formula & space group & functional & result \\
\hline
MgZn$_5$O$_6$ & P-3m1 & DFT-PBE & formation energy -1.51 eV per atom \\
GeSiS$_3$O & P1 & DFT-PBE & directionally averaged hole effective mass (harmonic mean) 1.428 mₑ; enthalpy of mixing ΔH$_{mix}$ from the I-4 end members GeSiO$_4$ and GeSiS$_4$ 45.80 meV per atom \\